Simulation summary

Q: What does r²SCAN+U with independent particles and HSE06's gap give for LiCa<sub>6</sub>CoSe<sub>8</sub>O<sub>24</sub> in #82 (gap: HSE06, wavelength: 589, thickness: 500)?
A: The α(589 nm) is 0.12 per μm, the theoretical maximum solar cell efficiency for a film 500 nm thick is 12.7 % and the ε<sub>∞</sub> (IPA) is 3.14.

Task: estimate the r²SCAN with independent particles and r²SCANh's gap result for PtCa<sub>8</sub>Ge<sub>15</sub>O<sub>40</sub> in #3 (gap: own, wavelength: 589, thickness: 500).
Answer: α(589 nm) 0.00 per μm, theoretical maximum solar cell efficiency for a film 500 nm thick 0.0 %, ε<sub>∞</sub> (IPA) 3.59 and Abbe coefficient 43.3